Calculations on the electron-impact fragmentation of Pd(OAc)₂ gas into the positive ion Pd(OAc)⁺ and the negative ion OAc⁻ with PBE0-D3(BJ)//ωB97X-D3(BJ) (remark: not checked against measurements) yield a 0 K thermochemical threshold energy of 8.84 eV. Calculations on the gas-phase ion-pair dissociation e⁻ + CuCl(NH₂) → Cu(NH₂)⁺ + Cl⁻ + e⁻ with B2GP-PLYP-D3(BJ)//ωB97X-D3(BJ) (remark: not checked against measurements; the double hybrid and the other functionals disagree) yield a 0 K thermochemical threshold energy of 7.05 eV. With PBE0-D3(BJ)//ωB97X-D3(BJ), we obtain for the gas-phase dissociative electron attachment e⁻ + Cu(acac) → Cu⁻ + acac (acac: acetylacetonato) (remark: not checked against measurements) a 0 K thermochemical threshold energy of 2.14 eV. Calculations on the gas-phase dissociative electron attachment e⁻ + CF3OCH3 → CF3 + OCH3⁻ (parent molecule: methyl trifluoromethyl ether) with r²SCAN-D4//ωB97X-D3(BJ) (remark: not checked against measurements) yield a 0 K thermochemical threshold energy of 2.71 eV. With B2GP-PLYP-D3(BJ)//ωB97X-D3(BJ), we obtain for the gas-phase dissociative ionization e⁻ + AlH2Ph → AlHPh + H⁺ + 2 e⁻ (remark: not checked against measurements) a 0 K thermochemical threshold energy of 17.13 eV. With ωB97M-V//ωB97X-D3(BJ), we obtain for the gas-phase ion-pair formation e⁻ + aniline → Ph⁺ + NH2⁻ + e⁻ (remark: not checked against measurements) a 0 K thermochemical threshold energy of 11.89 eV. With r²SCAN-D4//ωB97X-D3(BJ), we obtain for the gas-phase dissociative electron attachment e⁻ + ZrCl2(OtBu) → ZrCl(OtBu)⁻ + Cl (remark: not checked against measurements) a 0 K thermochemical threshold energy of 4.61 eV. With CCSD(T)//ωB97X-D3(BJ), we obtain for the gas-phase ion-pair formation e⁻ + InMe2(NH2) → InMe(NH2)⁺ + CH3⁻ + e⁻ (remark: not checked against measurements) a 0 K thermochemical threshold energy of 8.95 eV. With ωB97M-V//ωB97X-D3(BJ), we obtain for the gas-phase dissociative ionization e⁻ + MgCpBr → MgBr⁺ + Cp + 2 e⁻ (remark: not checked against measurements) a 0 K thermochemical threshold energy of 11.16 eV. Calculations on Ti⁺ production in the gas phase through e⁻ + TiCl → Ti⁺ + Cl + 2e⁻ with B2GP-PLYP-D3(BJ)//ωB97X-D3(BJ) (remark: not checked against measurements) yield a 0 K thermochemical threshold energy of 11.09 eV. Calculations on the gas-phase ion-pair dissociation e⁻ + CrO₂Br → CrOBr⁺ + O⁻ + e⁻ with r²SCAN-D4//ωB97X-D3(BJ) (remark: not checked against measurements; the double hybrid and the other functionals disagree; a ground state's spin is unsure) yield a 0 K thermochemical threshold energy of 12.65 eV. Calculations on the gas-phase dissociative ionization e⁻ + Hdmamp → (CH3)2NCH2C(CH3)2 + OH⁺ + 2 e⁻ (parent molecule: 1-dimethylamino-2-methyl-2-propanol) with r²SCAN-D4//ωB97X-D3(BJ) yield a 0 K thermochemical threshold energy of 16.70 eV. Calculations on the gas-phase dissociative ionization e⁻ + AlCl2(OEt) → AlCl2⁺ + OEt + 2 e⁻ with PBE0-D3(BJ)//ωB97X-D3(BJ) (remark: not checked against measurements; a structure keeps a stray imaginary mode) yield a 0 K thermochemical threshold energy of 12.46 eV. Calculations on the gas-phase ion-pair formation e⁻ + Ru(allyl)Cl(CO)3 → Ru(allyl)Cl(CO)2⁻ + CO⁺ + e⁻ with r²SCAN-D4//ωB97X-D3(BJ) (remark: not checked against measurements) yield a 0 K thermochemical threshold energy of 13.38 eV. Calculations on the gas-phase dissociative electron attachment e⁻ + Ga(CF3) → Ga⁻ + CF3 with ωB97M-V//ωB97X-D3(BJ) (remark: not checked against measurements; an atom's spin-orbit lowering may be too small) yield a 0 K thermochemical threshold energy of 2.66 eV. With r²SCAN-D4//ωB97X-D3(BJ), we obtain for the gas-phase dissociative ionization e⁻ + NiHI → NiI⁺ + H + 2 e⁻ (remark: not checked against measurements; an electronic state is unsure; a ground state's spin is unsure) a 0 K thermochemical threshold energy of 10.69 eV. With B2GP-PLYP-D3(BJ)//ωB97X-D3(BJ), we obtain for the gas-phase ion-pair dissociation e⁻ + FeI₂(CO)₃ → FeI(CO)₃⁺ + I⁻ + e⁻ (remark: not checked against measurements; a ground state's spin is unsure) a 0 K thermochemical threshold energy of 6.47 eV. With ωB97M-V//ωB97X-D3(BJ), we obtain for dissociative electron attachment to gas-phase SbH₂Br yielding Br⁻ and SbH₂ (remark: not checked against measurements) a 0 K thermochemical threshold energy of -0.64 eV. Calculations on the gas-phase dissociative ionization e⁻ + Nb(SH) → Nb + SH⁺ + 2 e⁻ with r²SCAN-D4//ωB97X-D3(BJ) (remark: not checked against measurements) yield a 0 K thermochemical threshold energy of 13.92 eV. With PBE0-D3(BJ)//ωB97X-D3(BJ), we obtain for the gas-phase dissociative ionization e⁻ + SeHMe → SeH⁺ + CH3 + 2 e⁻ (remark: not checked against measurements) a 0 K thermochemical threshold energy of 12.42 eV. With ωB97M-V//ωB97X-D3(BJ), we obtain for the gas-phase ion-pair dissociation e⁻ + HfF₄(AsH₃) → HfF₃(AsH₃)⁺ + F⁻ + e⁻ (remark: not checked against measurements) a 0 K thermochemical threshold energy of 9.75 eV. With PBE0-D3(BJ)//ωB97X-D3(BJ), we obtain for dissociative electron attachment to gas-phase SBr₂ yielding Br⁻ and SBr (remark: not checked against measurements) a 0 K thermochemical threshold energy of -1.16 eV. Calculations on the gas-phase dissociative ionization e⁻ + MoCl5(NCO) → MoCl5⁺ + NCO + 2 e⁻ with B2GP-PLYP-D3(BJ)//ωB97X-D3(BJ) (remark: not checked against measurements) yield a 0 K thermochemical threshold energy of 10.99 eV. Calculations on the gas-phase ion-pair formation e⁻ + Hf(EtCp)(NMe2) → Hf(NMe2)⁺ + EtCp⁻ + e⁻ with r²SCAN-D4//ωB97X-D3(BJ) (remark: not checked against measurements) yield a 0 K thermochemical threshold energy of 8.40 eV.